Calculated properties

Compound  Symmetry  System  Method  Remark  Result
HZO  Pc  Sc(Hf)–H(i) complex, polar orthorhombic phase, Hf and Zr in alternate (001) planes, charge -1, spin 1/2, about C1 symmetry, nucleus: O with 2 Hf at 2.11 to 2.27 Å and 2 Zr at 2.14 to 2.23 Å, 2.23 Å from the atom with the most spin  DD-PBE0 on HSE06 geometries  this charge is never the stable one; the sign means little, as η is near 1  quadrupole coupling eQVzz/h of ¹⁷O -1.14 MHz
6-layer WSe2 in AbA BcB CaC BcB AbA BcB stacking  -  registry given bottom first, anions in caps  r2SCAN+rVV10  not checked against measurements  calculated band gap 1.22 eV
α-quartz SiO2(10-10) with 7.6 vicinal silanols per nm²  -  reaction O-H* + AlMe3 → O-AlMe2* + CH4 (first ligand exchange), 1.31 nm² surface cell  r2SCAN+rVV10  -  Bader charge of the reacting H atom at the transition state 0.47 e; Bader charge of the reacting Al atom at the transition state 2.43 e; Bader charge of the reacting C atom at the transition state -0.66 e
wurtzite AlN  P63mc  O on N's site next to Y on Al's site, charge 0, spin 1/2, about C1 symmetry, nucleus: Al with 4 N at 1.87 to 1.90 Å, 3.09 Å from the atom with the most spin  PBEsol on HSE06 geometries  this charge is never the stable one  quadrupole coupling eQVzz/h of ²⁷Al 1.82 MHz; net spin on the atom (in its Voronoi cell) 0.012 electrons
initially clean Cu(111) with 4.6 F atoms added per nm²  -  recoil ejection of Cu from the surface, θ = 0° kick along the outward normal to Cu, anchored by 9 Cu-Cu and 1 Cu-F bonds, 1.45 Å below the highest atom, 0.66 nm² cell, 0 K  DFT-r2SCAN  this method missed its lab check on differences between elements' cohesive energies  frozen-atom removal energy (to take neutral Cu far away with every atom frozen) 4.56 eV
single interstitial Au atom in a-La2O3  -  charge q = -1, EF − E_VBM = Eg/2, mean of the per-cell minimum-energy sites  HSE06 on r2SCAN geometries  not checked against measurements; a learned potential made the glass; the glass settled further in some cells  solution energy (against a free Au atom) -1.35 eV
interstitial hydrogen in amorphous indium magnesium oxide (In:Mg = 5:1)  -  S6 (145-atom structural model)  DFT-r2SCAN  a learned potential made the glass; not checked against measurements  mean energy over all O sites, relative to the most stable form found (charge +1) 1.16 eV; standard deviation of the energy over all O sites (charge +1) 0.42 eV
gaseous PtH2(cod)  -  cod: 1,5-cyclooctadiene  ωB97X-D3(BJ)  -  dipole moment 4.55 D